Calculations on a neutral C interstitial in BaEuSi4 [P-3m1] (24-atom cell, from the pure elements) with r²SCAN (remark: doubtful: it includes the strain energy of another functional's geometry) yield a ΔEf of 2.18 eV.
With GGA-PBEsol, we obtain for the neutral carbon vacancy (V_C) in InAlCTe [R3m] (28-atom host supercell, chemical potentials taken from the elemental phases) a ΔEf of -0.19 eV.
Calculations on the neutral phosphorus vacancy (V_P) (site 3 of 5) in In4AlP5 [Cm] (30-atom host supercell, chemical potentials taken from the elemental phases) with GGA-PBEsol yield a ΔEf of 2.41 eV.
With WC, we obtain for neutral cadmium on the sulfur site (Cd_S) in CdZnS2 [P-4m2] (32-atom host supercell, chemical potentials taken from the elemental phases) (remark: doubtful: it includes the strain energy of another functional's geometry) a ΔEf of 4.29 eV.
With AM05, we obtain for the neutral arsenic vacancy (V_As) in Al2PAs [P3m1] (36-atom host supercell, chemical potentials taken from the elemental phases) (remark: doubtful: it includes the strain energy of another functional's geometry) a ΔEf of 3.97 eV.
With r²SCAN, we obtain for the neutral gallium vacancy (V_Ga) (site 3 of 3) in InGaTe2 [Pm] (24-atom host supercell, chemical potentials taken from the elemental phases) (remark: doubtful: it includes the strain energy of another functional's geometry) a ΔEf of -0.32 eV.
With LDA, we obtain for the neutral oxygen vacancy (V_O) (site 4 of 4) in GeSiO4 [P21] (24-atom host supercell, chemical potentials taken from the elemental phases) (remark: doubtful: it includes the strain energy of another functional's geometry) a ΔEf of 3.34 eV.
With GGA-PBE, we obtain for the neutral silicon vacancy (V_Si) (site 6 of 7) in SnSi7Ge8 [P1] (32-atom host supercell, chemical potentials taken from the elemental phases) (remark: doubtful) a ΔEf of 2.11 eV.